Calculated properties

Within PBEsol on HSE06 geometries, F on O's site next to Sr on Hf's site in monoclinic HfO2 (P21/c) (charge 0, spin 1/2, on the O site with 3 Hf at a mean 2.08 Å, about C1 symmetry, nucleus: Hf with 7 O at 2.02 to 2.43 Å, 2.03 Å from the atom with the most spin) (remark: this charge is never the stable one) is found to have a site spin magnetisation (Voronoi-cell integration) of -0.010 electrons.
Within r²SCAN on HSE06 geometries, P on the Si site adjacent to vanadium on the Si site in 4H-silicon carbide (4H polytype, charge +1, spin 1/2, on the quasi-cubic site of Si and the quasi-cubic site of Si, about C1 symmetry, nucleus: Si with 4 C at 1.88 to 1.90 Å, 3.13 Å from the atom with the most spin, mean of 2 alike) is found to have a site spin magnetisation (Voronoi-cell integration) of 0.007 electrons.